{"formula": "Li3Sc3Pd2PtSi3", "sg": "Imm2", "xc": "GAM", "formation energy per atom [eV per atom]": -0.54}
{"formula": "Y-Co compound YCo5", "sg": "P6/mmm, #191", "xc": "MACE-MPA-0 (machine-learned potential)", "formation energy per atom [eV per atom]": -0.10}
{"formula": "ZrTiN2H2", "sg": "P4mm, #99", "xc": "RPA@r2SCAN", "formation energy per atom [eV per atom]": -0.74}
{"formula": "In2CdTe2 (indium cadmium telluride)", "sg": "P21/m, #11", "xc": "LDA", "remark": "doubtful: it includes the strain energy of another functional's geometry", "formation energy per atom [eV per atom]": -0.15}